With r2SCAN, we obtain for Sr2B2O5 (P2_1/c) a calculated band gap of 5.0 eV.
Calculations on Ag2SiP2 (I-42d) with r2SCAN, without spin-orbit coupling, over all directions yield a mean electron effective mass of 0.21 electron masses.
Calculations on Ti3GeC2 MAX phase (10-10) with r2SCAN (remark: on (10−10), O next to Ti, H to C and Ti) yield a barrier to splitting adsorbed H2O in r2SCAN of 0.46 eV and a transition-state energy for splitting H2O in r2SCAN of -0.341 eV.
With HSE06, we obtain for Mg4Mo2O9 (P-3c1) a volume of 10 Å³ per atom.
Calculations on CrRh18Zn10B8 (P4/mbm) with r2SCAN yield a density of 9.78 g/cm³, an energy above competing phases of 28 meV/atom, a cohesive energy of 4.92 eV/atom and a states at Fermi level of 0.31 per eV per atom.
Calculations on HgGa4Sb4Te (R3m) with a search for surface states (r2SCAN) (remark: may differ on a face or cut of like energy; a narrow gap among heavy atoms, without spin-orbit coupling) yield a calculated reach of empty surface states into the gap of 0.00 eV, a calculated reach of filled surface states into the gap of 0.00 eV and a calculated part of the gap that surface states fill of 0.00 eV.
Calculations on Lu8MnGe3O20 (P1) with r2SCAN yield a bulk modulus of 97 GPa.
With r2SCAN+rVV10, we obtain for In23Se28 (Cm) a bulk modulus of 42 GPa.